Formula; Symmetry; System; Functional; Energy relative to the unstrained cell [meV/atom]; Uniaxial stress, positive in tension [GPa]
Si2SnGe; Cc; +2% uniaxial strain along [001], other dimensions held; r²SCAN; 4.350; 2.865